DFT results

K2ReF8 (Pnma, no. 62)
functional: r2SCAN and HSE06
static dielectric constant: 5

Ag2MgSnS4 (P-42m, no. 111), p-type conduction
functional: r2SCAN with spin–orbit coupling
remark: The undoped crystal's own electrons and holes change the coefficient by 10 μV/K or more up to 10¹⁹ per cm³ at 900 K, and the second set's often at heavier doping and lower temperature too. Those values hang on the gap, and on giving electrons and holes the same relaxation time. r2SCAN usually makes a gap too narrow. HSE06 gives these bands a gap of 1.58 eV
Seebeck coefficient at 600 K (doping 1e+18 per cm³): 724 μV/K
Seebeck coefficient at 600 K (doping 1e+19 per cm³): 527 μV/K
Seebeck coefficient at 600 K (doping 1e+20 per cm³): 333 μV/K
Seebeck coefficient at 600 K (doping 1e+21 per cm³): 164 μV/K